First-principles data

gas-phase dissociation Ni(CO)2(CNMe)⁺ → Ni(CO)(CNMe) + CO⁺, CNMe: methyl isocyanide
functional: ωB97M-V//ωB97X-D3(BJ)
remark: not checked against measurements; the double hybrid and the other functionals disagree
D(0 K): 8.93 eV

4H-SiC (P63mc), interstitial Ti, 4H polytype, charge +3, spin 1/2, about Cs symmetry, nucleus: Si with 4 C at 1.77 to 2.13 Å and 1 Ti at 2.23 Å, 2.23 Å from the atom with the most spin
functional: r2SCAN on HSE06 geometries
remark: a mean over unlike nuclei or directions; the isotropic part lacks core polarization
isotropic HFCC of ²⁹Si: -7.09 MHz
anisotropic ²⁹Si hyperfine constant b (A∥ = a + 2b): -5.36 MHz

gas-phase reaction B(CF3)Cl2 → BCl2 + CF3
functional: CCSD(T)//PBE0-D3(BJ)
remark: not checked against measurements
bond dissociation energy at 298 K (as an enthalpy): 416.7 kJ mol⁻¹

perovskite SrTiO3 with 2 La for Sr and 2 Al for Ti in 8 formula units, one quasi-random cell, stress-free, space group Amm2
functional: r2SCAN+rVV10
remark: not checked against measurements
normalized projection of the VBM onto O atoms: 0.96
titanium character of the conduction-band-edge states: 0.95